With PW6B95-D3(BJ)//ωB97X-D3(BJ), we obtain for the gas-phase abstraction Ru(EtCp)(dmpd) + H → Ru(CH3C(CH2)CHC(CH2)CH2)(EtCp) + H2 (dmpd: 2,4-dimethylpentadienyl) (remark: the same calculation in ωB97M-V missed its lab check on activation energies) a Δ‡H at 298 K (doublet PES, referenced to separated reactants) of 15.8 kJ mol⁻¹.

With LAK on r2SCAN geometries, we obtain for an O atom (bonded to 3 In; to 3 In and 1 Zn without the defect; 3.14 Å from the defect) at an O vacancy holding two H (charge +2; as one H on metal and a hydroxyl; the missing O was bonded to 2 Ga and 1 Zn; nearest metals Ga at 1.9 Å, Ga at 1.9 Å, Zn at 2.6 Å, In at 3.6 Å and Ga at 3.8 Å) in amorphous InGaZnO4 with a low mass density of 5.24 g cm⁻³ (remark: such values missed their lab check; a learned potential made the glass) a C_Q(¹⁷O) of 3.69 MHz.

Calculations on H2SO4(aq) + SiF(OH)2(OSiH3)(aq) → SiF(OH)2(OS(O)2(OH))(aq) + SiH3(OH)(aq) (solutes in molecular (undissociated) form, 1 M in pure water, implicit solvation only) with ωB97M-V/SMD//B3LYP-D4 (remark: checked against only a few measurements) yield a ΔG_rxn at 25 °C of 29.2 kJ mol⁻¹ and a ΔE_rxn (electronic) of 27.2 kJ mol⁻¹.

With PBEsol + Boltzmann transport with a constant relaxation time, we obtain for L12 TaIr3 (r²SCAN geometry) (remark: the same calculation in r2SCAN missed its lab check on Hall coefficients for a constant mean free path) an initial slope dρ_H/dB of the ordinary Hall resistivity at 295 K (negative if electron-like) of 2.63 ×10⁻¹⁰ m³/C.